compound	case	theory	remark	binding energy (positive if bound) relative to interstitial H 4.5 Å into the amorphous Si2N2O (Fermi level at the VBM of Si) [eV]	binding energy (positive if bound) relative to interstitial H 4.5 Å into the amorphous Si2N2O (Fermi level at mid-gap of Si) [eV]	binding energy (positive if bound) relative to interstitial H 4.5 Å into the amorphous Si2N2O (Fermi level at the CBM of Si) [eV]
N dangling bond (back-bonded to two Si atoms) with added H near the Si2N2O/Si(001) interface	3.2 Å into the amorphous Si2N2O from interface 2	r²SCAN	one site in one model; a lower structure may be missing; not checked against measurements	1.32	1.32	1.32